First-principles data

formula; space group; system; functional; remark; isotropic ³¹P hyperfine coupling a [MHz]; axial ³¹P hyperfine coupling b (A∥ = a + 2b) [MHz]
zinc blende GaP; -; Sn_P defect, charge 0, spin 1/2, about C1 symmetry, nucleus: P with 4 Ga at 2.34 to 2.37 Å, 3.94 Å from the atom with the most spin; HSE06; the isotropic part lacks core polarization; 31.1; 18.9
zinc-blende InP; F-43m; O on P's site next to O on P's site, charge +1, spin 1/2, about Cs symmetry, nucleus: P with 4 In at 2.56 Å, 6.53 Å from the atom with the most spin, mean of 2 alike; r2SCAN on HSE06 geometries; "this charge is never the stable one; the isotropic part lacks core polarization"; 21.1; 4.19